{"compound": "Pd₆Sn₉Zr₅", "space_group": "P222₁, orthorhombic", "method": "r2SCAN", "energy above competing phases [meV/atom]": 32, "states at Fermi level [per eV per atom]": 0.10}
{"compound": "Al₅C₄N₅Si₄", "space_group": "P3m1, trigonal", "method": "r²SCAN+rVV10", "energy above competing phases [meV/atom]": 32, "cohesive energy [eV/atom]": 6.20}
{"compound": "Ba₄Ga₂O₁₂TeTi", "space_group": "C2/m, monoclinic", "method": "r2SCAN", "energy above competing phases [meV/atom]": 31}
{"compound": "NaAlTe2", "space_group": "Fdd2", "method": "r²SCAN+rVV10", "energy above competing phases [meV/atom]": 6}
{"compound": "HfLu₇O₄₈SbW₁₁", "space_group": "P1, triclinic", "method": "r2SCAN", "energy above competing phases [meV/atom]": 22}
{"compound": "Ag₄As₈Bi₇", "space_group": "P2₁/m, monoclinic", "method": "r²SCAN+rVV10", "energy above competing phases [meV/atom]": 44, "states at Fermi level [per eV per atom]": 0.12}
{"compound": "HfAl4C4", "space_group": "R-3m", "method": "r2SCAN", "energy above competing phases [meV/atom]": 28}
{"compound": "Ba₃IrO₆", "space_group": "P2₁/c, monoclinic", "method": "r2SCAN", "energy above competing phases [meV/atom]": -8}
{"compound": "As₂₄BeMg₁₅P₈Si₁₅Sn", "space_group": "P1, triclinic", "method": "r²SCANh", "energy above competing phases [meV/atom]": 19}
{"compound": "AsGeMo₃TcW₂₄", "space_group": "P4mm, tetragonal", "method": "r2SCAN", "energy above competing phases [meV/atom]": 36}
{"compound": "Ni₁₇O₂₀Rh₂", "space_group": "P-1, triclinic", "method": "r²SCAN+U", "energy above competing phases [meV/atom]": 35}
{"compound": "ScGe2VSe6", "space_group": "F222", "method": "r²SCAN+rVV10", "energy above competing phases [meV/atom]": 82, "states at Fermi level [per eV per atom]": 0.24}
{"compound": "Ac₂NTe", "space_group": "P4/nmm, tetragonal", "method": "r2SCAN", "energy above competing phases [meV/atom]": 47, "states at Fermi level [per eV per atom]": 0.48}
{"compound": "Ca₄Ni₃O₂₈P₈V", "space_group": "P1, triclinic", "method": "r²SCAN+U", "energy above competing phases [meV/atom]": 11}
{"compound": "Al₃BeC₃₆LiSi₃₃", "space_group": "Cm, monoclinic", "method": "r2SCAN", "energy above competing phases [meV/atom]": 37, "cohesive energy [eV/atom]": 6.26}
{"compound": "Ag₂As₇In₈Te₃", "space_group": "Cm, monoclinic", "method": "r2SCAN", "energy above competing phases [meV/atom]": 40, "states at Fermi level [per eV per atom]": 0.15}